Computed values

reaction NO* → N* + O* on Mo/N-terminated β-Mo2N(001); optB88-vdW//rev-vdW-DF2 (remark: the same calculation in rev-vdW-DF2 missed its lab check); E_TS − E_IS, with the adsorbed reactant as initial state 0.28 eV